First-principles data

Calculations on a-InGaZnO4:O_i (site with a peroxide configuration at q = 0, O–Ga bonds of 1.91 and 2.08 Å on one O, O–Zn of 2.00 Å and O–In of 2.17 Å on the other) with r2SCAN (remark: a learned potential made the glass; not checked against measurements, and a related check on crystals missed; the RPA puts such levels lower in energy; one site in one model; includes a lasting rearrangement of the glass) yield a (0/2-) transition level below the conduction band of 0.86 eV.